When Sn8PtNi in C222 is calculated with PBEsol+DMFT, the largest lasting magnetic moment of any d shell in the paramagnetic regime is 0.042 μ_B, the largest instantaneous d-shell moment m_inst is 0.967 μ_B and the ratio of the quasiparticle effective mass to the band mass is 1.040.